Calculated properties

FeRhNi in I4mm | SevenNet-l3i5 (machine-learned potential) (remark: doubtful: it relaxed to a cell whose proportions differ from the given one's by over 8%) | bulk modulus B_0 300 GPa
ScHfSi in No. 46 | PET-OMat-S (machine-learned potential) | bulk modulus B_0 101 GPa
V2NiTe4 in No. 12 | MACE-MPA-0 (machine-learned potential) | bulk modulus B_0 56 GPa
PbRhHfLi in No. 216 | PET-MAD-S 1.6 (machine-learned potential) | bulk modulus B_0 119 GPa